Calculated properties

Within r2SCAN meta-GGA, Sr₂Au₄Zn₃Al [P-4m2, no. 115] is found to have an absorption cross section per particle volume (C_abs/V) for a small sphere immersed in water, 400 to 700 nm of 20 μm²/μm³ and an absorption cross section per particle volume (C_abs/V) for a small sphere immersed in water, 700 to 1350 nm of 4.1 μm²/μm³.

Within r2SCAN meta-GGA, La₂In₅Ge [Pbam, no. 55] is found to have an average Bader volume of La of 23.3 Å³, an average Bader volume of In of 27.2 Å³ and an average Bader volume of Ge of 27.3 Å³.

BaBiBS4 [P21/m] was studied in r2SCAN meta-GGA, where its average electron effective mass equals 0.64 m_e.

Within r2SCAN meta-GGA, TlAg₂MnS₄ [I-42m, no. 121] is found to have a net spin moment of 0.2 μB per atom.

Within r2SCAN meta-GGA, BiGa₂O₂(AsO₄) [C2/c, no. 15] is found to have an unsigned quadrupole coupling constant (QCC) of Ga of 30.3 MHz, a highest zero-field quadrupole resonance frequency of the Ga nuclei of 16.4 MHz, an electric field gradient (EFG) Vzz at arsenic nuclei of -27.3 ×10²¹ V/m², an EFG asymmetry parameter η at the As site of 0.39, an unsigned quadrupole coupling constant (QCC) of As of 205 MHz and a highest zero-field quadrupole resonance frequency of the As nuclei of 105 MHz.

SrGaO(BO₃) [Pccn, no. 56] was studied in r2SCAN meta-GGA, where its electron effective mass along [001] equals 0.48 m_e, its me* along a equals 0.54 m_e and its conduction-band effective mass along b equals 0.55 m_e.

Ca₄Ga₂Sn₅ [P2/m, no. 10] was studied in r2SCAN meta-GGA, where its CIE L* equals 86, its CIELAB a* equals 0.00, its CIE 1976 b* coordinate equals 2 and its C*ab equals 2.

Within r²SCAN+rVV10, Ba₂MgIn₂Sb₄ [C2/m, no. 12] is found to have a N(EF) including spin-orbit coupling of 0.22 per eV per atom.